Calculated properties

TaW3O12(NO2) (space group R-3m), element: O | r²SCAN, initial state alone | average O 1s binding energy in the initial-state approximation 527.67 eV | range of initial-state O 1s binding energies across sites 7.33 eV
Ba5SrFe4Ga2Si3O21 (space group P2), element: O | r²SCAN, initial state alone | average O 1s binding energy in the initial-state approximation 528.06 eV | range of initial-state O 1s binding energies across sites 3.43 eV
Li4Al20O31 (space group P1), element: O | r²SCAN, initial state alone | average O 1s binding energy in the initial-state approximation 528.31 eV | range of initial-state O 1s binding energies across sites 0.86 eV